Formula; Space group; Functional; Result; experiment
Cu2ZnO4; I41/a; DFT-r2SCAN; "NN Cu–O separation 1.84 angstrom; NN Zn–O separation 1.98 angstrom"; -
Y6Sb3As2Se; C2/m; r²SCAN+rVV10; "reflectivity for light of wavelength 450 nm 35 %; reflectivity for light of wavelength 550 nm 36 %; reflectivity for light of wavelength 633 nm 37 %; reflectivity for light of wavelength 650 nm 37 %"; -
Rb2FrAs; Cmcm, No. 63; r²SCAN+rVV10; "volume-specific absorption cross-section σ_abs/V of a small sphere in H₂O (400–700 nm) 20 μm²/μm³; volume-specific absorption cross-section σ_abs/V of a small sphere in H₂O (700–1350 nm) 6.2 μm²/μm³"; -
CuFeP6; C2/m, No. 12; DFT-r2SCAN; "electric field gradient Vzz at Fe -2.70 ×10²¹ V/m²; asymmetry parameter of the electric field gradient at Fe 0.51; electric field gradient Vzz at Cu -1.34 ×10²¹ V/m²; asymmetry parameter of the electric field gradient at Cu 0.33; modulus of the copper nuclear quadrupole coupling e²Qq/h 7.15 MHz; Cu NQR frequency ν_NQR (highest line) 3.64 MHz"; -
La4IrPt; C2/m; DFT-r2SCAN; "mean net atomic charge of La from Bader analysis 1.10 e; mean net atomic charge of Ir from Bader analysis -2.26 e; mean net atomic charge of Pt from Bader analysis -2.15 e"; -
Pd7LaAs2; I4/mmm, No. 139; DFT-r2SCAN; "NN Pd–As separation 2.51 angstrom; NN La–Pd separation 2.95 angstrom"; -
Au4In; P21/c; DFT-r2SCAN; ρλ product along the least favorable axis 19.4 ×10⁻¹⁶ Ω m²; -
Pt3Sr2GeSi4; P-4m2, No. 115; DFT-r2SCAN; "Si 3p orbital occupancy per atom 3.0; centre of gravity of the occupied Si 3p states with respect to the Fermi energy -3.73 eV"; -
AlFeMnS4; P4122, No. 91; DFT-r2SCAN; "site-resolved magnetic moment (Mn) 3.97 Bohr magnetons; site-resolved magnetic moment (Fe) -3.75 Bohr magnetons"; -
Sc6MgNi2; Immm; DFT-r2SCAN; "ε2 at 3 eV excluding the intraband (Drude) term 10; ε2 at 5 eV excluding the intraband (Drude) term 5.2"; -
InPbKF6; Imma, No. 74; DFT-r2SCAN; "effective electron mass in the b direction 0.93 m0; effective mass of electrons along the crystallographic a axis 0.98 m0; me* along c 1.3 m0"; -
hexagonal MnTe; -; DFT-r2SCAN; "hull distance 48 meV per atom; energy of cohesion 3.31 eV/atom; theoretical density 6.19 g/cm^3; ΔEf with SOC -0.548 eV/atom"; cohesive energy 585 kJ/mol (heats of formation), density 6.062 g/cm³ (α, NiAs type, 298 K, X-ray unit cell volume), formation enthalpy -26.6 kcal/mol, or -0.577 eV/atom (298 K, calorimetry)